DFT results

Q: What does r2SCAN+D3(BJ)-ATM+SOC give for the neutral Pt vacancy (VPt) (next to 6 Pt, 5 Rh and 1 Ru) in RuRh2Pt6 [No. 12] (calculated in a cell of 36 atoms)?
A: The DOS near E_F (about ±0.4 eV) is 1.328 states/eV per atom.

Q: What does r2SCAN+rVV10 give for Si substituting for Ge (site 1 of 8) in Y4FeGe8 [Pmm2] (1 in 16)?
A: The DOS near E_F (about ±0.4 eV) is 0.417 states/eV per atom and the spin polarization P close to the Fermi level is -16.27 %.

Task: estimate the SCAN+rVV10 result for the neutral Co vacancy (VCo) in Ca3CoRhO6 [No. 167] (calculated in a cell of 44 atoms).
Answer: DOS near E_F (about ±0.4 eV) 0.395 states/eV per atom, spin polarization P close to the Fermi level -72.13 %, net μ_spin per cell 15 Bohr magnetons and maximum local spin moment 2.918 Bohr magnetons

Task: estimate the SCAN+rVV10 result for an Ir-for-As substitution (IrAs) in Cu3AsS4 [No. 215] (1 in every 4 substituted).
Answer: DOS near E_F (about ±0.4 eV) 0.364 states/eV per atom

Task: estimate the r²SCAN result for NbCoSi [No. 62].
Answer: DOS near E_F (about ±0.4 eV) 0.457 states/eV per atom

Task: estimate the vdW-DF3-opt1 result for V2WGe6 [C222].
Answer: DOS near E_F (about ±0.4 eV) 0.474 states/eV per atom

Q: What does LDA give for Ca4Co4BC3 [No. 107]?
A: The DOS near E_F (about ±0.4 eV) is 0.492 states/eV per atom.

Task: estimate the LDA result for a neutral N vacancy (site 1 of 3) in In5N3P2 [R3m] (30-atom cell).
Answer: DOS near E_F (about ±0.4 eV) 0.162 states/eV per atom

Q: What does r²SCAN give for the neutral Nb vacancy (VNb) in Nb2W3Mo2 [No. 166] (calculated in a cell of 28 atoms)?
A: The DOS near E_F (about ±0.4 eV) is 0.548 states/eV per atom.

Q: What does LDA give for Ga substituting for Si (site 3 of 3) in Ge3Si3C4 [C2] (1 in 15)?
A: The DOS near E_F (about ±0.4 eV) is 0.125 states/eV per atom.

Q: What does r²SCAN give for a neutral O interstitial (O_{i}) in CrPd3 [No. 69] (calculated in a cell of 32 atoms)?
A: The DOS near E_F (about ±0.4 eV) is 1.063 states/eV per atom, the net μ_spin per cell is 0.048 Bohr magnetons and the maximum local spin moment is 3.431 Bohr magnetons.

Q: What does MS1 give for neutral antisite In on the Te sublattice (InTe) (site 1 of 3) in In8Te3Se2S3 [No. 8] (calculated in a cell of 48 atoms)?
A: The DOS near E_F (about ±0.4 eV) is 0.323 states/eV per atom.

Q: What does optB86b-vdW give for a Hf-for-Sc substitution (HfSc) in Y4ScAs5 [No. 87] (1 in every 4 substituted)?
A: The DOS near E_F (about ±0.4 eV) is 0.139 states/eV per atom.

Task: estimate the HSE06 result for the neutral Ru vacancy (VRu) (next to 4 Al, 1 Nb and 3 Ti) in Ti2NbRu6Al3 [No. 12] (calculated in a cell of 24 atoms).
Answer: DOS near E_F (about ±0.4 eV) 0.389 states/eV per atom

Task: estimate the HSE06 result for CaFe2Si2 [No. 69] (remark: doubtful: the cell isn't fully relaxed).
Answer: DOS near E_F (about ±0.4 eV) 0.367 states/eV per atom, spin polarization P close to the Fermi level -3.77 % and maximum local spin moment 2.654 Bohr magnetons

Task: estimate the r2SCAN+rVV10 result for a neutral Ca vacancy in Ca2MgZnBi4 [I-4m2] (32-atom cell) (remark: doubtful).
Answer: DOS near E_F (about ±0.4 eV) 0.259 states/eV per atom